First-principles data

compound  symmetry  case  method  remark  result
CdMg$_2$S$_2$Se  #36  N atom occupying a Se lattice site  HSE06 hybrid DFT  -  (0/−) defect level above the top of the valence band 1.00 eV; (0/−) defect level below the bottom of the conduction band 2.44 eV
In6TeO12  R-3  F on O's site, site 18f at 0.02 0.22 0.4  HSE06 hybrid DFT  further charges may be stable  (+/0) defect level above the top of the valence band 2.86 eV; (+/0) defect level below the bottom of the conduction band 0.01 eV
MgTe$_2$Zn  #115  H at an interstitial site  HSE06 hybrid DFT  -  (+/−) defect level above the top of the valence band 1.23 eV; (+/−) defect level below the bottom of the conduction band 1.31 eV
monoclinic O$_2$Zr  -  Sm atom occupying a Zr lattice site  r2SCAN with HSE06 band edges  4f levels left out  (0/−) defect level above the top of the valence band 0.76 eV; (0/−) defect level below the bottom of the conduction band 4.45 eV
KNaS  #62  Ba atom occupying a K lattice site  DD-RSH-CAM  further charges may be stable  (+/0) defect level above the top of the valence band 4.81 eV; (+/0) defect level below the bottom of the conduction band 0.07 eV
gamma-GeSe$_4$Sr$_2$  -  Ge vacancy defect  r2SCAN+rVV10 with HSE06 band edges  -  (2+/+) defect level above the top of the valence band 1.02 eV; (2+/+) defect level below the bottom of the conduction band 1.68 eV; (+/0) defect level above the top of the valence band 1.23 eV; (+/0) defect level below the bottom of the conduction band 1.47 eV; (3−/4−) defect level above the top of the valence band 2.41 eV; (3−/4−) defect level below the bottom of the conduction band 0.29 eV
O$_4$SnTi  #8  O self-interstitial  HSE06 hybrid DFT  further charges may be stable  (0/2−) defect level above the top of the valence band 2.49 eV; (0/2−) defect level below the bottom of the conduction band 1.18 eV
Ca$_3$S$_2$Se  #164  S vacancy defect  HSE06 hybrid DFT  further charges may be stable  (2+/+) defect level above the top of the valence band 1.41 eV; (2+/+) defect level below the bottom of the conduction band 1.70 eV; (+/0) defect level above the top of the valence band 2.42 eV; (+/0) defect level below the bottom of the conduction band 0.69 eV
Sr2Zr7O16  R-3  Cl on O's site, site 18f at 0.01 0.28 0.96  HSE06 hybrid DFT  further charges may be stable  (+/−) defect level above the top of the valence band 4.54 eV; (+/−) defect level below the bottom of the conduction band 1.13 eV
monoclinic HfO2  P21/c  interstitial Mo  DD-RSH-CAM  further charges may be stable  (3+/2+) defect level above the top of the valence band 3.48 eV; (3+/2+) defect level below the bottom of the conduction band 3.39 eV; (2+/+) defect level above the top of the valence band 4.10 eV; (2+/+) defect level below the bottom of the conduction band 2.77 eV; (+/0) defect level above the top of the valence band 5.19 eV; (+/0) defect level below the bottom of the conduction band 1.68 eV
AgCuGa$_2$Se$_2$Te$_2$  #5  N atom occupying a Te lattice site  HSE06 hybrid DFT  -  (0/−) defect level above the top of the valence band 0.04 eV; (0/−) defect level below the bottom of the conduction band 1.15 eV
LiBeP  P4/nmm  Si on P's site  r2SCAN with HSE06 band edges  -  (+/0) defect level above the top of the valence band 0.14 eV; (+/0) defect level below the bottom of the conduction band 1.63 eV; (0/−) defect level above the top of the valence band 0.35 eV; (0/−) defect level below the bottom of the conduction band 1.42 eV